Calculated properties

Calculations on a slab model of the (001) surface of Ca3 In4 Ni4 (~8 Å thick, indexed on the ordered crystal's axes, outermost In replaced by Ga) with DFT (LDA) yield a work function of 4.00 eV.
With hybrid DFT (HSE06), we obtain for the (010) surface of In5NP2As2 (space group Cm) (6.1 Å film) a VBM depth below vacuum of 5.54 eV.
Calculations on a neutral La vacancy in LaSc2Ga2 (space group I4/mmm) (25-atom cell) with r2SCAN+rVV10+SOC yield a density of states within about 0.4 eV of the Fermi energy of 0.987 states/eV per atom.
With EV93, we obtain for the (11-20) surface of TiVN (space group P3m1) (5.8 Å film) a density of states within about 0.2 eV of the Fermi energy of 0.732 states/eV per atom, a spin polarisation of the electronic states near the Fermi level of -4.58 % and a max. atomic spin moment m_s of 0.820 μ_B.
Calculations on a (100) slab of Bi1 Te1 U1 (space group #129) (t_film = 8.7 Å) with SevenNet-0 (machine-learned potential) yield a specific surface energy of 0.36 J/m2.
Calculations on a (100) slab of Ir1 Pt1 Si2 Y1 (space group #129) (t_film = 4.1 Å) with DFT-PBEsol yield a density of states within about 0.2 eV of the Fermi energy of 0.785 states/eV per atom.
With DFT-PBEsol, we obtain for the (10-11) surface of YTi6Sn4 (space group R-3m) (14.5 Å film) a work function of 3.88 eV.
Calculations on a (11-20) slab of Al1 Cu2 Ni1 (space group #160) (t_film = 5.2 Å) with HISS yield a work function of 4.03 eV.
Calculations on Sc-site La (La_{Sc}) (8-fold site) in Ir1 Pt2 Sc4 Zn1 (space group #166) (1 of 16 replaced) with hybrid DFT (HSE06) yield a density of states within about 0.4 eV of the Fermi energy of 0.393 states/eV per atom.
With DFT (r2SCAN), we obtain for a neutral Si-on-Au antisite (Si_{Au}) in Au1 C2 Si1 V4 (space group #187) (32 atoms/cell) a density of states within about 0.4 eV of the Fermi energy of 0.696 states/eV per atom.
With DFT-PBEsol, we obtain for a (010) slab of Ag1 Ga1 S3 Zn1 (space group #8) (t_film = 7.6 Å) a VBM depth below vacuum of 5.93 eV.
Calculations on a (10-10) slab of Cr1 Hf1 P1 (space group #189) (t_film = 5.7 Å) with DFT (r2SCAN) yield a magnetic moment per atom of 0.55 μ_B/atom.
With DFT-PBEsol, we obtain for Ir-site Fe (Fe_{Ir}) in Co1 Ir1 Mn4 Si2 (space group #115) (1 of 4 replaced) a density of states within about 0.4 eV of the Fermi energy of 0.651 states/eV per atom, a spin polarisation of the electronic states near the Fermi level of 70.27 %, a net μ_spin per cell of 22.99 μ_B and a max. atomic spin moment m_s of 2.570 μ_B.
Calculations on Ir3 Pt3 V2 (space group #187) with DFT (r2SCAN) yield a density of states within about 0.4 eV of the Fermi energy of 0.829 states/eV per atom.
With PBEsol0, we obtain for ordered Mg0.5Zn0.25Cd0.25S0.25Se0.75 (space group #8) a computed band-gap energy of 3.11 eV.
With hybrid DFT (HSE06), we obtain for Bi1 Sb3 Te6 (space group #44) a density of states within about 0.2 eV of the Fermi energy of 0.575 states/eV per atom.
With DFT (r2SCAN), we obtain for Si-site Ni (Ni_{Si}) (site 3 of 3) in La2 Pt3 Rh1 Si4 (space group #115) (6.25% Ni doping) a cell parameter a of 4.240 Å, a c of 10.03 Å, an average distance from the impurity site to the 5 nearest atoms of 2.579 Å and a lattice volume change on a per-atom basis of -0.124 %.
Calculations on a neutral Pt-site vacancy (V_{Pt}) in B2 Ca1 Pd1 Pt6 Sr2 (space group #2) (36-atom supercell, elemental reference states) with DFT (r2SCAN) yield a formation energy E_f of 2.35 eV.
With DFT (LDA), we obtain for an ultrathin sheet of Pt1 S1 Se1 (space group #164) (layer number N = 1) (remark: doubtful) an electron affinity of 4.39 eV.
With DFT (r2SCAN), we obtain for neutral interstitial O (O_{i}) in Ca1 Mg14 Zr1 (space group #123) (32-atom supercell, elemental reference states) a formation energy E_f of -4.59 eV.
With LDA (VWN), we obtain for the (001) surface of Ta2WC3 (space group I4/mmm) (19.8 Å film) a computed band-gap energy of 0.00 eV.
Calculations on Cd2Zn4S2Te3Se (space group Cm) with vdW-DF-C09 yield a formation energy per atom of -0.48 eV atom⁻¹.
Calculations on a neutral Ti-on-Hf antisite (Ti_{Hf}) in ordered Hf0.5Ti0.5Al2 (space group #216) (48 atoms/cell) with OFR2 yield a density of states within about 0.4 eV of the Fermi energy of 0.420 states/eV per atom.
Calculations on LiBC (space group P63/mmc) with revTPSS (remark: doubtful: it includes the strain energy of another functional's geometry) yield a formation energy per atom of -0.43 eV atom⁻¹.